Calculated properties

At the LDA level, Sc<sub>3</sub>ZrGa<sub>12</sub> [P4/mmm, #123] shows a density of electronic states g(E) within roughly 0.4 eV on either side of the Fermi level of 0.369 states/eV per atom.

According to r2SCAN, the (010) Sr<sub>6</sub>N<sub>2</sub>OF<sub>3</sub> surface [C2/m, #12] (11.1 Å film) (remark: doubtful: it includes the strain energy of another functional's geometry) has a specific surface energy of 0.7 J m⁻².